Computed values

compound  space group  case  theory  remark  result
amorphous SiO2 with 4.1 OH per nm², carrying the product of O-H* + Mo(PhEt)2 → O-Mo(PhEt)(PhEt·H)*  -  reaction Mo(PhEt)(PhEt·H)* + H2 → Mo(PhEt·H)(H2)* + PhEt (with the co-reactant's H-H bond parted), A = 1.45 nm² per cell  r2SCAN+rVV10  not checked against measurements; a structure isn't fully relaxed; one patch of a glass that a learned potential made; the precursor's own reaction is doubtful; the slab has a lower form  overall reaction energy, separated reactants to separated products 2.26 eV
B–Sb pair (neutral atoms, isolated)  -  spin-polarized (unrestricted), lowest state found  scalar-relativistic r2SCAN  -  net number of unpaired electrons at 0.45 Å 0.00; net number of unpaired electrons at 0.5 Å 0.00; net number of unpaired electrons at 0.6 Å 0.00; net number of unpaired electrons at 0.7 Å 0.00; net number of unpaired electrons at 0.8 Å 0.00; net number of unpaired electrons at 0.9 Å 0.00
Al(CH3)Cl2 adsorbed on Al/Co-terminated CoAl(110)  -  -  rev-vdW-DF2  this method missed its lab check; some starts fell apart, so it may be short-lived  ΔE_ads (negative for stable adsorption) -1.76 eV; ΔE_form (ref. Al(s), CH4(g), HCl(g), H2(g)) -3.30 eV
(111)-oriented silicon in which every top surface atom carries one H atom  -  etch step H2O2(g) → H2O (near the surface, with no covalent bond to it) + O (on a further Si and a further H), with the surface's Si-H parted (the first reaction of H2O2 near the Si-Si back bond of (*Si)Si(OH)3; once the site has reacted with 2 H2O), simulation cell of 1.15 nm²  RPBE//r2SCAN+rVV10  r2SCAN+rVV10 missed its lab check on barriers; another bond may react more easily  reaction barrier measured from the adsorbed initial state 0.68 eV; E_TS (relative to separated reactants) 0.48 eV; E_a,rev 4.65 eV
4H-silicon carbide  -  Hg_{Si}, h configuration on the Si sublattice, M(q = +1) = 3 μ_B, M(q = 0) = 2 μ_B  DD-r2SCAN  such barriers missed their lab check, and real ones can be far lower  classical barrier to hole trapping by the defect in charge state 0, from configuration-coordinate curves 0.21 eV; Marcus-theory energy barrier to hole capture, initial charge 0 0.17 eV
monoclinic hafnium oxide  -  V_{Hf}-Si_{Hf} associate, charge -4, C1 symmetry, local vibrational mode: the 3rd highest of 3, mainly a stretch of O-Si  RPBE at r2SCAN's lattice  its lab check passed, but had no case like this; may lie within the host's longitudinal optical band  mode frequency (harmonic) 839 cm⁻¹
aluminum nitride  -  N_{Al}, q = -2, S = 1, approx. Cs point group  r2SCAN on HSE06 geometries  -  integrated spin density summed over all Al sites 0.13 electrons; integrated spin density summed over all N sites 1.87 electrons
splitting of surface-bound SiBr3Cl into surface-bound SiBr3 and one chlorine adatom on the silicon/titanium-terminated (131) face of C54 TiSi2 (a-axis shortest, c-axis longest)  -  -  harmonic transition-state theory on rev-vdW-DF2  this method missed its lab check on barriers; it probably has a faster way to split; only an estimate, as no saddle converged; a reactant or product has no intact minimum  log10 of the reverse reaction rate per site in s⁻¹ at unit coverages and 300 °C -10.3
NH2/NH-terminated amorphous Si3N4 (4.3 NH2/nm², 4.3 NH/nm²)  -  Mo(CO)6 adsorbed on a full inhibitor layer of benzotriazole (bound by benzotriazole + NH2* → C6H4N3* + NH3; 3.4 per nm²), A = 1.16 nm² per cell  r2SCAN+rVV10  one patch of a glass that a learned potential made; the slab has a lower form  d(O_mol···H_inh), shortest 2.50 Å; precursor Mo height relative to the top of the undisturbed layer (highest heavy atom) 1.2 Å; net molecular charge in the adsorbed state (Bader partitioning) -0.05 e
RuAl  Pm-3m  step along [011] on the Al-ended (100) surface, unreconstructed, one layer high, from the vicinal (5 -1 1) surface with terraces 10.5 Å wide, second lowest-energy edge termination in PBEsol at midway chemical potentials, whose least coordinated atom is Al with 4 neighbours, with 1 more Al atom per period than the crystal and its terraces would have  r2SCAN+rVV10 on rescaled PBEsol geometries  this method missed its lab check  ledge energy per edge period with μ at the mean of its pure-element bounds 2071 meV; step energy per unit length at chemical potentials midway between the pure-element limits 491.2 meV/Å; step formation energy per period in the Ru-rich limit (μ_Ru of pure Ru) 2771 meV; step formation energy per period in the Al-rich limit (μ_Al of pure Al) 1370 meV
breakdown of SiFN(CH3)2 already adsorbed on Co/Si-terminated CoSi(100) into N(CH3)2* and SiF*  -  -  RPBE//rev-vdW-DF2  not checked against measurements  reaction energy at infinite separation of the adsorbed species 0.27 eV
wurtzite-type Al0.83Sc0.17N with yttrium substituted on 2.08% of the cation sites  -  no applied stress, one SQS realization with cell contents Al39Sc8YN48, uniformly poled (one domain)  r2SCAN meta-GGA  not checked against measurements  piezoelectric coefficient e33 1.88 C/m²; piezoelectric coefficient e31 -0.65 C/m²; piezoelectric coefficient e15 -0.30 C/m²; effective e31 of a clamped film -1.48 C/m²
the aqueous cleavage of the Si-O bond of Si(OH)3-OGe(OH)3 (a cluster model of SiGe's oxide) by HF  -  3 further explicit waters, etchant at 1 mol/L, associative path  LC-ωPBE-D3(BJ)/SMD//B3LYP-D4  this method missed its lab check; the change with temperature is unreliable  log10(k_Eyring/s⁻¹) per bond at 80 °C with 1 mol/L etchant 3.6
SiF3N(CH3)2/NbSi2(10-12) (Si-terminated)  -  -  rev-vdW-DF2  -  length of the C–N bond in the adsorbed state 1.48 Å; length of the N–Si bond in the adsorbed state 1.73 Å; longest intra-adsorbate Si-F bond length 1.59 Å
interstitial hydrogen in amorphous indium gallium zinc oxide (In:Ga:Zn = 2:1:1)  -  mean over the 4 sites having 1 In and 1 Zn as neighbours  HSE06 hybrid DFT  a learned potential made the glass; not checked against measurements; in r2SCAN it would probably ionise first at some sites  E_a,min of a single metal-to-metal H hop, q = -1 0.99 eV
a Si dangling bond (backed by three O) near the interface of nitrided SiO2 on Si(110)  -  6.1 Å into the amorphous SiO2 from interface 1, Fermi level at the VBM of Si, against H2 molecules  r2SCAN meta-GGA  one site in one model; not checked against measurements  defect formation energy from the H-passivated site, charge state +1 1.80 eV; defect formation energy from the H-passivated site, charge state 0 1.88 eV